Calculated properties

vdW-DF2 gives TiCoB3 (Cmcm) a density of states within about 0.4 eV of the Fermi energy of 0.347 states/eV per atom.
r²SCAN gives HfTaTe2Se2 (Cm) a density of states within about 0.4 eV of the Fermi energy of 0.431 states/eV per atom.
HSE03 predicts that MgIr2CoC (P4/mmm) has a density of states within about 0.4 eV of the Fermi energy of 0.250 states/eV per atom and a spin polarization near the Fermi level of -46.55 %.
r²SCAN gives V5Cr (Cmmm) a density of states within about 0.4 eV of the Fermi energy of 1.321 states/eV per atom.
DFT-LDA gives CoAu2Ni2 (I4mm) a density of states within about 0.4 eV of the Fermi energy of 1.188 states/eV per atom, a spin polarization near the Fermi level of -54.03 % and a maximum atom-resolved spin moment of 1.654 μB.
vdW-DF3-opt2 predicts that NbMo5 (C2/m) has a density of states within about 0.4 eV of the Fermi energy of 0.570 states/eV per atom.
vdW-DF gives HfRh2As2 (P-3m1) a density of states within about 0.4 eV of the Fermi energy of 0.538 states/eV per atom.
HSE12 predicts that PtPdFe3 (I4mm) has a density of states within about 0.4 eV of the Fermi energy of 0.391 states/eV per atom, a spin polarization near the Fermi level of -52.57 % and a maximum atom-resolved spin moment of 3.402 μB.
TASK gives Heusler FeCo2Ga a density of states within about 0.4 eV of the Fermi energy of 0.522 states/eV per atom, a spin polarization near the Fermi level of -42.38 % and a maximum atom-resolved spin moment of 3.040 μB.
DFT-LDA gives YZrCoNiAl (Pmm2) ((1+1) SL) a density of states within about 0.4 eV of the Fermi energy of 0.962 states/eV per atom.
GGA-PBEsol predicts that ZrIr2Sn (Cmcm) has a density of states within about 0.4 eV of the Fermi energy of 0.446 states/eV per atom.
WC gives TaNbV4 (F-43m) a density of states within about 0.4 eV of the Fermi energy of 1.346 states/eV per atom.
vdW-DF3-opt2 predicts that MnCoN2 (P-4m2) (4 + 4 superlattice) has a density of states within about 0.4 eV of the Fermi energy of 0.781 states/eV per atom.
HSE gives PdRu (P-3m1) (2 + 2 superlattice) a density of states within about 0.4 eV of the Fermi energy of 0.810 states/eV per atom.
HSE predicts that ZrHfCrSe (Amm2) ((1+1) SL) (remark: doubtful: a missing or small moment may come from starting with too little spin, or none) has a density of states within about 0.4 eV of the Fermi energy of 0.381 states/eV per atom.
BEEF-vdW gives Co4ZrTiSi4 (P4/mmm) ((1+1) SL) a density of states within about 0.4 eV of the Fermi energy of 0.633 states/eV per atom.